Al, yttrium at a substitutional site by GGA-PBEsol (remark: this method missed its lab check) → one third of the trace of the isotropic elastic dipole tensor, Tr(P)/3 (positive if the defect expands the lattice) 8.3 eV
diamond cubic Si in Fd-3m, interstitial Mg, in the lowest form on its migration path by GGA-PBEsol (remark: the same calculation in r2SCAN missed its lab check) → isotropic elastic dipole in charge state +2 with the Fermi level at the VBM (positive for lattice expansion) 8.3 eV
TiN, chromium substituting for titanium by r²SCAN (remark: not checked against measurements) → one third of the trace of the isotropic elastic dipole tensor, Tr(P)/3 (positive if the defect expands the lattice) -1.9 eV
fcc Co, tungsten at a substitutional site by RPBE (remark: this method missed its lab check) → one third of the trace of the isotropic elastic dipole tensor, Tr(P)/3 (positive if the defect expands the lattice) 4.7 eV
W, magnesium at a substitutional site by r²SCAN (remark: the same calculation in PBEsol missed its lab check) → one third of the trace of the isotropic elastic dipole tensor, Tr(P)/3 (positive if the defect expands the lattice) 0.7 eV
NiSi₂ in #225, iron substituting for nickel by r²SCAN (remark: not checked against measurements) → one third of the trace of the isotropic elastic dipole tensor, Tr(P)/3 (positive if the defect expands the lattice) -5.3 eV
MgO in Fm-3m, Fe on Mg's site, in its lowest form at each charge by r²SCAN (remark: the supercell may bias an open shell's anisotropy; not checked against measurements) → isotropic elastic dipole in charge state +1 with the Fermi level at the VBM (positive for lattice expansion) 0.7 eV
InP, nitrogen substituting for phosphorus, global-minimum configuration found for each charge state by r²SCAN → diagonal component of the isotropic elastic dipole tensor, P11 = P22 = P33 (charge state 0, positive for lattice expansion) -10.7 eV
AlAs, antisite arsenic on the aluminum sublattice, global-minimum configuration found for each charge state by HSE06 (remark: not checked against measurements) → diagonal component of the isotropic elastic dipole tensor, P11 = P22 = P33 (charge state 0, positive for lattice expansion) 4.1 eV
Ni, tantalum at a substitutional site by GGA-PBEsol (remark: the same calculation in RPBE missed its lab check) → one third of the trace of the isotropic elastic dipole tensor, Tr(P)/3 (positive if the defect expands the lattice) 9.1 eV
CsCl-type AlRu, vanadium substituting for aluminum by GGA-PBEsol (remark: not checked against measurements) → one third of the trace of the isotropic elastic dipole tensor, Tr(P)/3 (positive if the defect expands the lattice) -0.6 eV
B2 AlNi, hafnium substituting for nickel by r²SCAN (remark: not checked against measurements) → one third of the trace of the isotropic elastic dipole tensor, Tr(P)/3 (positive if the defect expands the lattice) 17.8 eV